DFT results

Formula; Case; Theory; Remark; Elastic stiffness constant C44 [GPa]; Elastic stiffness constant C55 [GPa]; Elastic stiffness constant C66 [GPa]
Pca2₁ Hf0.5Zr0.5O2 with 6.25% La on cation sites, compensated by vacancies on 1.56% of O sites; (111) film at -1% biaxial strain, one quasi-random Hf15Zr15La2O63 cell, single domain, axis 1 the long one and 3 along the polarization as counted from fluorite; PBEsol; not checked against measurements; 83; 78; 111
charge-compensated Y/Si co-doped polar orthorhombic HfO2 (Pca2_1) with Y on 6.25% and Si on 3.12% of cation sites and vacancies on 1.56% of O sites; stress-free, one quasi-random Hf29Y2SiO63 cell, single domain, axis 1 the long one and 3 along the polarization as counted from fluorite; r2SCAN+rVV10; not checked against measurements; 80; 77; 117
Pca2₁ ZrO2 with 3.12% Ba on cation sites, compensated by vacancies on 1.56% of O sites; (001) film at +1% biaxial strain, one quasi-random Zr31BaO63 cell, single domain, axis 1 the long one and 3 along the polarization as counted from fluorite; r²SCAN; not checked against measurements; 79; 66; 96
polar orthorhombic (Pca21) ZrO2 with Gd on 6.25% of the cation sites and F on 3.12% of the anion sites; stress-free, one quasi-random Zr30Gd2O62F2 cell, single domain, axis 1 the long one and 3 along the polarization as counted from fluorite; r²SCAN; not checked against measurements; 81; 76; 112
Pca2₁ Hf0.5Zr0.5O2 with 6.25% Sm on cation sites, compensated by vacancies on 1.56% of O sites; stress-free, one quasi-random Hf15Zr15Sm2O63 cell, single domain, axis 1 the long one and 3 along the polarization as counted from fluorite; r²SCAN; not checked against measurements; 85; 76; 111
Pca2₁ Hf0.5Zr0.5O2 with 6.25% B on cation sites, compensated by vacancies on 1.56% of O sites; stress-free, one quasi-random Hf15Zr15B2O63 cell, single domain, axis 1 the long one and 3 along the polarization as counted from fluorite; PBEsol; not checked against measurements; 70; 53; 93
Y- and Ta-codoped o-Hf0.5Zr0.5O2 (Pca2₁), Y at 6.25% and Ta at 6.25% of the cation sublattice; (001) film at 0% biaxial strain, one quasi-random Hf14Zr14Y2Ta2O64 cell, single domain, axis 1 the long one and 3 along the polarization as counted from fluorite; LDA; not checked against measurements; 89; 94; 134
Pca2₁ Hf0.5Zr0.5O2 with 6.25% Be on cation sites, compensated by vacancies on 3.12% of O sites; stress-free, one quasi-random Hf15Zr15Be2O62 cell, single domain, axis 1 the long one and 3 along the polarization as counted from fluorite; r²SCAN; not checked against measurements; 73; 63; 90
charge-compensated La/Si co-doped polar orthorhombic HfO2 (Pca2_1) with La on 6.25% and Si on 3.12% of cation sites and vacancies on 1.56% of O sites; stress-free, one quasi-random Hf29La2SiO63 cell, single domain, axis 1 the long one and 3 along the polarization as counted from fluorite; r²SCAN; "not checked against measurements; a more distorted form of the stress-free polar phase is lower"; 83; 69; 106
Ga- and V-codoped o-Hf0.5Zr0.5O2 (Pca2₁), Ga at 9.38% and V at 9.38% of the cation sublattice; stress-free, one quasi-random Hf13Zr13Ga3V3O64 cell, single domain, axis 1 the long one and 3 along the polarization as counted from fluorite; r2SCAN+rVV10; not checked against measurements; 73; 44; 84
Ce-substituted Pca2₁ HfO2, 25% of cation sites; stress-free, one quasi-random Hf24Ce8O64 cell, single domain, axis 1 the long one and 3 along the polarization as counted from fluorite; r²SCAN; not checked against measurements; 80; 70; 101
Pca21-phase ZrO2 with Nb on 12.5% and vacancies on 3.12% of the cation sites, the vacancies compensating the dopant charge; stress-free, one quasi-random Zr27Nb4O64 cell, single domain, axis 1 the long one and 3 along the polarization as counted from fluorite; PBEsol; not checked against measurements; 67; 75; 110
polar orthorhombic (Pca21) HfO2 with Lu on 6.25% of the cation sites and compensating vacancies on 1.56% of the O sites; (001) film at 0% biaxial strain, one quasi-random Hf30Lu2O63 cell, single domain, axis 1 the long one and 3 along the polarization as counted from fluorite; PBEsol; not checked against measurements; 85; 83; 120
polar orthorhombic (Pca21) HfO2 with Y on 6.25% of the cation sites, Ti on 3.12% of the cation sites and compensating vacancies on 1.56% of the O sites; stress-free, one quasi-random Hf29Y2TiO63 cell, single domain, axis 1 the long one and 3 along the polarization as counted from fluorite; HSE06; not checked against measurements; 88; 72; 119
polar orthorhombic (Pca21) Hf0.5Zr0.5O2 with Ga on 6.25% of the cation sites and F on 3.12% of the anion sites; stress-free, one quasi-random Hf15Zr15Ga2O62F2 cell, single domain, axis 1 the long one and 3 along the polarization as counted from fluorite; r2SCAN+rVV10; not checked against measurements; 82; 77; 117
Pca2₁ Hf0.5Zr0.5O2 with 3.12% Ba on cation sites, compensated by vacancies on 1.56% of O sites; (111) film at 0% biaxial strain, one quasi-random Zr16Hf15BaO63 cell, single domain, axis 1 the long one and 3 along the polarization as counted from fluorite; LDA; not checked against measurements; 88; 90; 122